Simulation summary

- Sr (strontium), (10$\bar{1}$0) slab, t ≈ 7 Å, outermost Sr atoms replaced with La: DFT-LDA D(E) averaged from about 0.2 eV below to about 0.2 eV above E$_{F}$ 2.644 states/eV per atom